DFT results

r²SCAN gives TaVMn (Amm2) a V/N of 14.4 Å³/atom.
GGA-PBE gives TiCrGe (P-62m) a heat of formation of -0.39 eV/atom.
r2SCAN+U gives Ba2VWO6 (P4/mmm, No. 123) a V/N of 13.2 Å³/atom.
r2SCAN+rVV10 gives SrIBr (P3m1, No. 156) a V/N of 40.7 Å³/atom.